DFT results

Calculations on In4Sb3PS4 [Cm] with PET-OMAD-S (machine-learned potential) yield a bulk elastic modulus of 29 GPa.
Calculations on CoNi4Sn3Y2 [P-4m2] with PET-OMat-S (machine-learned potential) yield a bulk elastic modulus of 100 GPa.
Calculations on Hf6CoS2 [P-62m] with PBEsol yield a bulk elastic modulus of 150 GPa.
Calculations on C3N2V2Zr3 [I4/mmm] with MACE-MPA-0 (machine-learned potential) yield a bulk elastic modulus of 209 GPa.
Calculations on Fe4TiSi3 [P4/mmm] with MACE-MPA-0 (machine-learned potential) yield a bulk elastic modulus of 273 GPa.
Calculations on AgCu4Pd [F-43m] with MACE-MPA-0 (machine-learned potential) yield a bulk elastic modulus of 118 GPa.
Calculations on Ti3GeO [Pm-3m] (on the lattice of Ti3PbO) with HSE06 (remark: doubtful) yield a bulk elastic modulus of 31 GPa.
With PET-OMAD-S (machine-learned potential), we obtain for Ga2GePbY3 [Cm] a bulk elastic modulus of 67 GPa.
Calculations on AlAsIn2P2 [Cm] with MACE-MPA-0 (machine-learned potential) yield a bulk elastic modulus of 73 GPa.
With SevenNet-l3i5 (machine-learned potential), we obtain for Ag3CuRu2 [Amm2] a bulk elastic modulus of 142 GPa.
Calculations on AsIn [Pa-3] with PBEsol yield a bulk elastic modulus of 55 GPa. When AsIn (F-43m) is measured, the bulk modulus is 57.94 GPa.
Calculations on FeHfInRh [F-43m] (lattice fixed to that of HfFeRhAl) with PBEsol yield a bulk elastic modulus of 284 GPa.
Calculations on AlBiInP [P3m1] (lattice fixed to that of InAlPSb) with SevenNet-l3i5 (machine-learned potential) yield a bulk elastic modulus of 55 GPa.
Calculations on CaSe3Si [Pm-3m] with WC yield a bulk elastic modulus of 62 GPa.
With PBEsol, we obtain for Co2NiSi5Ti [P3m1] a bulk elastic modulus of 179 GPa.
Calculations on P2Se6Sn3 [P-3] with PET-MAD-S 1.6 (machine-learned potential) yield a bulk elastic modulus of 34 GPa.
With rev-vdW-DF2, we obtain for HfRuI6 [P-31m] a bulk elastic modulus of 13 GPa.
With SevenNet-l3i5 (machine-learned potential), we obtain for CoFe3Ni4 [P4/mmm] a bulk elastic modulus of 211 GPa.
Calculations on RbMg3CdP3 [Pmm2] (on the lattice of CsMg3CdP3) with r2SCAN yield a bulk elastic modulus of 27 GPa.
With PET-OMat-S (machine-learned potential), we obtain for Mo5Al2C2N [R-3m] a bulk elastic modulus of 214 GPa.
With LDA, we obtain for As2FeLi4 [Immm] a bulk elastic modulus of 15 GPa.
With SevenNet-l3i5 (machine-learned potential), we obtain for Mg4SSe2Te [C2] a bulk elastic modulus of 42 GPa.
With PET-OMat-S (machine-learned potential), we obtain for Fe3Ga2Si4 [Cmcm] a bulk elastic modulus of 165 GPa.
With PBEsol, we obtain for Cr5InV6 [Immm] a bulk elastic modulus of 214 GPa.